Simulation summary

In$_{2}$Mg [I4/mmm, no. 139] (+1.5% [110] uniaxial strain) was studied in vdW-DF-cx, where its lowest zone-center optical phonon frequency (negative if imaginary) equals 47.23 cm-1.
Within GFN1-xTB (tight binding), HgPb$_{4}$Se$_{2}$Te$_{3}$ [I4mm, no. 107] is found to have a lowest zone-center optical phonon frequency (negative if imaginary) of -65.25 cm-1.